Calculated properties

r²SCAN+rVV10 gives the reaction N-SiH2(NHtBu)* + NH2 → N-SiH2(NH2)* + NHtBu (ligand's substitution by a radical; following N-H* + SiH2(NHtBu)2 → N-SiH2(NHtBu)* + tBuNH2; the grafted Si is bonded to one NH of the surface) on β-Si₃N₄(0001) terminated with 6.0 NH₂ and 6.0 NH groups per nm² (surface supercell of 1.50 nm²) a zero-point contribution to the forward activation energy, from the start of the path of 0.01 eV, a ΔZPE of the transition state relative to the separated reactants of 0.11 eV and a zero-point vibrational contribution to the energy of reaction, from isolated reactants to isolated products of 0.10 eV.

r²SCAN+rVV10 predicts that the etch step (*O)SiF3 + H2O(g) → *OH + SiF3(OH)(g) (H2O breaking the last Si-O back bond; once the site has reacted with 1 HF) on (0001)-oriented α-quartz (SiO₂) with surface fluorine at an areal density of 9.7 atoms/nm² (in-plane cell area of 1.44 nm²) has a ΔE_ZPE, adsorbed reactant to TS of -0.06 eV, a ZPE(TS) − ZPE(separated reactants) of 0.01 eV, a vibrational zero-point correction to ΔE_ads of the unreacted molecule of 0.07 eV and a vibrational zero-point energy of the separated products relative to that of the separated reactants of 0.04 eV.

r²SCAN+rVV10 predicts that the etch step *ZrF3 + HF(g) → *ZrF3-F + H (on 1 F) (HF splitting its H-F bond; once the site has reacted with 3 HF) on bare monoclinic ZrO₂(001) slab (in-plane cell area of 1.07 nm²) (remark: the surface is metastable, as it has a lower form) has a ΔE_ZPE, adsorbed reactant to TS of -0.02 eV, a ZPE(TS) − ZPE(separated reactants) of 0.06 eV and a vibrational zero-point correction to ΔE_ads of the unreacted molecule of 0.08 eV.

r²SCAN+rVV10 gives the etch step H2O2(g) → H2O (near the surface, with no covalent bond to it) + O (on a further Ge and a further Si), with the surface's Ge-Si parted (the first reaction of H2O2 near the Ge-Si dimer bond of (*Ge)(*Si)(*SiH)GeH) on H-terminated Si₀.₅Ge₀.₅(100)-(2×1) with one H per dimer atom (at a site with one Ge that starts bonded to H at 1.54, Si at 2.40, Si at 2.46 and Ge at 2.44 Å, 1.22 nm² cell) (remark: one random arrangement of the alloy) a ΔE_ZPE, adsorbed reactant to TS of -0.04 eV, a ZPE(TS) − ZPE(separated reactants) of -0.02 eV, a vibrational zero-point correction to ΔE_ads of the unreacted molecule of 0.02 eV and a zero-point energy correction to the reaction energy relative to the separated reactants of 0.01 eV.

r²SCAN+rVV10 gives the ligand transfer F* + AlCl(CH3)2 → Cl* + AlF(CH3)2, which hands Cl to the added Al atom (originally bonded to 5 F; already with 1 Cl in place of as many F) on α-AlF₃(011̄2) + 1 AlF₃ (cell area 1.92 nm²) (remark: the saddle covers only part of the step) a ZPE(TS) − ZPE(adsorbed state) of -0.04 eV and a zero-point correction to the apparent activation barrier, measured from the separated reactants of -0.02 eV.

r²SCAN+rVV10 predicts that the reaction H2Se(g) → SeH* + H* (dissociative adsorption; SeH goes to the Ge adatom and H to the Ge rest atom) at an adatom and the nearest rest atom (bare Ge and bare Ge) on clean Ge(111)-2×2 adatom surface (surface supercell of 1.66 nm²) has a change in activation energy on including ZPE, with the adsorbed state as the initial state of -0.03 eV, a ΔZPE of the transition state relative to the separated reactants of 0.00 eV, a zero-point vibrational contribution to ΔE_ads in the pre-reaction state of 0.03 eV and a ZPE correction to the reaction energy, separated reactants → product of 0.06 eV.

r²SCAN+rVV10 gives the etch step (*C)2Si(OH)2 + H2O(g) + H2O(g) → (*C)Si(OH)3 + *CH + H2O(g) (H2O breaking the Si-C back bond, with a second H2O as the proton's relay; once the site has reacted with 1 H2O) on H-terminated 4H-SiC(0001) (one H per surface Si atom) (in-plane cell area of 0.98 nm²) (remark: on the hexagonally stacked one of this polytype's two terraces) a ΔE_ZPE, adsorbed reactant to TS of -0.03 eV, a ZPE(TS) − ZPE(separated reactants) of 0.16 eV, a ZPVE correction to ΔE_coads of the two molecules in the pre-reaction state of 0.19 eV and a vibrational zero-point energy of the separated products relative to that of the separated reactants of 0.09 eV.

r²SCAN+rVV10 gives the ligand transfer F* + SiFCl3 → Cl* + SiF2Cl2, which hands Cl to a top Al atom (originally bonded to 3 O and 3 F) on fluorinated α-Al₂O₃ (0001) surface with an F coverage of 15.3 nm⁻² (cell area 1.37 nm²) a ZPE(TS) − ZPE(adsorbed state) of -0.04 eV, a zero-point correction to the apparent activation barrier, measured from the separated reactants of -0.04 eV and a change in zero-point energy on adsorption, before reaction of 0 eV.

r²SCAN+rVV10 predicts that the reaction SiH4(g) + H* → SiH3* + H2(g) (exchange with a surface group; the molecule's Si atom gives one of its own H atoms to the leaving group, and takes the surface's) at a surface N adatom on 2×2-reconstructed InN(0001) surface with N adatoms and H coverage (surface supercell of 1.30 nm²) has a ZPE correction to the activation barrier, measured from an intermediate of -0.23 eV, a ΔZPE of the transition state relative to the separated reactants of -0.24 eV, a zero-point vibrational contribution to ΔE_ads in the pre-reaction state of 0.03 eV and a zero-point vibrational contribution to the energy of reaction, from isolated reactants to isolated products of -0.16 eV.

r²SCAN+rVV10 predicts that the etch step (*Cl)(*PCl)InCl2 → the surface without it + InCl3(g) (InCl3 leaving; once the site has reacted with 3 Cl2) on clean (110) surface of InP (cell area 1.47 nm²) (remark: it's only for a move to another site; the saddle may be that of another motion) has a ΔZPE of the barrier of -0.02 eV.

r²SCAN+rVV10 gives the etch step (*Si)3SiBr + HCl(g) → (*Si)2SiBrCl + *SiH (HCl breaking the Si-Si back bond) on Si(111), with one H on each top Si atom (1.15 nm² cell) (remark: other bonds change too) a ΔE_ZPE, adsorbed reactant to TS of -0.05 eV and a ZPE(TS) − ZPE(separated reactants) of -0.02 eV.